When the CsGdS2 (10-14) surface (R-3m) (S-terminated, with CsGd beneath, from the bulk band edges) is calculated with HSE, the EA is 1.93 eV.

We ran r2SCAN with HSE06 band edges on ZrTiO4 (P2/c) (remark: only lower bounds) and found that its p-type doping limit above the VBM is 1.37 eV and its E_C − E_F at the n-type dopability limit is -0.02 eV.

We ran r²SCAN on the AgAu2In3Y3 (11-21) surface (P-62m) (AgIn-terminated, with Y beneath) and found that its work function Φ is 4.07 eV.

When the point defect V(O) in MoO6Sr2Zn (I4/m) (site multiplicity 8, Wyckoff letter h, frac. coords 0.22 0.3 0) is calculated with r2SCAN with HSE06 band edges (remark: further charges may be stable), the number of unpaired electrons (q = +2) is 0.00 and the number of unpaired electrons (q = +1) is 1.

We ran HSE on the Ca(Hf)–Zr(Hf) complex in baddeleyite-type HfO2 and found that its binding energy E_b (Fermi energy at mid-gap, > 0 is attractive) is 0.05 eV and its binding energy E_b (Fermi energy at the conduction band edge, > 0 is attractive) is -0.05 eV.

We ran r²SCAN on the AlC2GaMn4 (10-11) surface (P-6m2) (Mn-terminated, with C beneath) and found that its work function Φ is 4.23 eV.

When a self-trapped electron polaron in I4Na2Pb (Cmmm) is calculated with r2SCAN+rVV10, the E_trap is 0.51 eV, the depth of the level below the bottom of the conduction band is 1.69 eV, the lattice distortion energy is 1.18 eV and the activation energy for hopping is 0.21 eV.

When the AsCePd (10-10) surface (P6_3/mmc) (PdAs-terminated, with 2 Ce beneath) is calculated with r²SCAN, the out-of-plane displacement of outer palladium atoms (positive away from the slab centre) is -0.12 Å and the out-of-plane displacement of outer arsenic atoms (positive away from the slab centre) is -0.11 Å.

We ran r²SCAN on the (100) surface of Ba3Zn6Si4TeO20 (C2/m) (ending in 2 O over O, from the bulk band edges) and found that its valence band maximum below the vacuum level is 7.34 eV.

When the point defect Cr(Mo) in 2H-MoS2 is calculated with HSE, the 300 K emission peak width (FWHM) for capture of a CBM electron by the 0 charge state is 0.22 eV.

When the GaInN2 (001) surface (I-42d) (terminated by a half-occupied layer of N, with InGa beneath, from the bulk band edges) is calculated with HSE, the EA is 5.03 eV.

We ran r2SCAN+rVV10 on the BaCl4Zn (001) surface (Pbcn) (Cl-terminated, with Cl and BaZn beneath) and found that its specific surface energy is 0.32 J/m2.

When the Nb11Ta (100) surface (Immm) (Nb11Ta-terminated, with Nb11Ta beneath) is calculated with r²SCAN, the out-of-plane displacement of outer niobium atoms (positive away from the slab centre) is -0.10 Å and the out-of-plane displacement of outer tantalum atoms (positive away from the slab centre) is -0.13 Å.

We ran r2SCAN+rVV10 with HSE06 band edges on the point defect Sr(Ag) in AgGaTe3Zn (Cm) (under the most favorable growth conditions for the defect) and found that its formation energy with the Fermi level at midgap is 1.96 eV.

We ran HSE on the O5SiZn2 (110) surface (Imm2) (terminated by a half-occupied layer of O, with ZnO beneath, from the bulk band edges) and found that its valence band maximum below the vacuum level is 7.69 eV.

When the Ag2F14ZnZr2 (100) surface (C2/m) (terminated by F (out of AgF3), with AgF2 (out of AgF3) and Zr beneath, from the bulk band edges) is calculated with r²SCAN, the EA is 7.33 eV.

When the point defect Pr(Ba) in GdFeO3-type BaS3Zr is calculated with HSE (remark: 4f levels left out), the (+/0) CTL above the VBM is 1.81 eV and the (+/0) CTL below the CBM is 0.00 eV.

We ran r2SCAN+rVV10 with HSE06 band edges on the point defect As(Ga) in AsGa4Sb3 (I-42m) (under the most favorable growth conditions for the defect) (remark: further charges may be stable) and found that its formation energy with the Fermi level at midgap is 1.91 eV.

When P2S7ScTl (C2) is calculated with r2SCAN+rVV10, the formation energy per atom is -0.79 eV per atom.

We ran HSE on a randomly substituted solid solution of Sn0.889Hf0.111Se2 (P-3m1) and found that its theoretical band gap in the presence of spin-orbit coupling is 1.12 eV, its theoretical smallest valence-to-conduction band separation at the same k-point is 1.67 eV and its theoretical bowing parameter b of the energy gap is 1.72 eV.

We ran r2SCAN with HSE06 band edges on the point defect V(Si) in Ag2S4SiSr (I222) (under the most favorable growth conditions for the defect) and found that its formation energy with the Fermi level at midgap is 0.88 eV.

We ran r2SCAN with HSE06 band edges on the point defect V(Al) in Ag2Al2SSe3 (C2) and found that its number of unpaired electrons (q = +3) is 0.00, its number of unpaired electrons (q = +2) is 1, its number of unpaired electrons (q = +1) is 0.00, its number of unpaired electrons (q = 0) is 1, its number of unpaired electrons (q = -1) is 0.00 and its number of unpaired electrons (q = -2) is 1.

When the point defect Si(Al) in Al2Se3 (Cc) (Wyckoff position 4a (0, 0.08, 0)) is calculated with r2SCAN+rVV10 with HSE06 band edges, the ZPL for capture of a valence-band hole (initial charge state -1) is 1.79 eV, the d_FC (hole capture, initial charge state -1) is 0.95 eV, the mean phonon energy E_ph for capture of a hole by the -1 charge state is 24 meV, the lower limit of the Huang-Rhys parameter for hole capture at q = -1 is 39.0, the classical barrier for nonradiative hole capture in charge state -1 is 0.18 eV and the peak emission energy E_em for hole capture at charge -1 (if radiative) is 0.84 eV.

We ran HSE on the C4H8Cl2NpO3 (11-1) surface (C2/c) (terminated by Cl (out of HCl), with H, H (out of HCl) and H beneath, from the bulk band edges) and found that its valence band maximum below the vacuum level is 8.52 eV.